DFT results

| formula | case | theory | remark | result |
|---|---|---|---|---|
| a 6-atom Sn cluster on bare β-Si3N4(0001) | lowest flat-lying form | r2SCAN+rVV10 | the surface is metastable, as it has a lower form | smallest Sn-Sn separation within the cluster 3.34 Å; distance to the nearest surface N atom 2.17 Å; total Bader charge of the cluster 4.17 e; cluster net spin magnetic moment from Hirshfeld analysis 0.0 μ_B; adhesion energy relative to the free cluster frozen in its supported geometry (positive = bound) 19.99 eV |
| a 3-atom Sn cluster on bare TiC(100) | lowest heaped or upright form | r2SCAN+rVV10 | - | smallest Sn-Sn separation within the cluster 2.76 Å; distance to the nearest surface C atom 2.16 Å; total Bader charge of the cluster 0.51 e; cluster net spin magnetic moment from Hirshfeld analysis 0.0 μ_B; adhesion energy relative to the free cluster frozen in its supported geometry (positive = bound) 3.67 eV |
| cluster of 5 Sn atoms on Pt(111) | lowest heaped or upright form | r2SCAN+rVV10 | the program warned about an electronic state | smallest Sn-Sn separation within the cluster 2.91 Å; distance to the nearest surface Pt atom 2.54 Å; total Bader charge of the cluster 2.73 e; cluster net spin magnetic moment from Hirshfeld analysis 0.0 μ_B; adhesion energy relative to the free cluster frozen in its supported geometry (positive = bound) 14.38 eV |